Calculated properties

Q: What does LDA give for a neutral Sc vacancy (6-fold site) in Sc3C2F in P-3m1 (24-atom cell, from the pure elements) (remark: doubtful: it includes the strain energy of another functional's geometry)?
A: The formation energy is 9.24 eV.

Task: estimate the PBE+D3(BJ) result for a sheet of ZrTiTe₄ in P2/m (2-layer-thick film).
Answer: work function 4.88 eV

Task: estimate the GGA-PBEsol result for the (11-20) face of TaGe₂Sb in R3m (5.5 Å thick layer).
Answer: computed band gap 0.00 eV

Task: estimate the MACE-MPA-0 (machine-learned potential) result for the (010) surface of ZrNb2CN2 in Immm (4.5 Å film).
Answer: surface energy 1.60 J/m2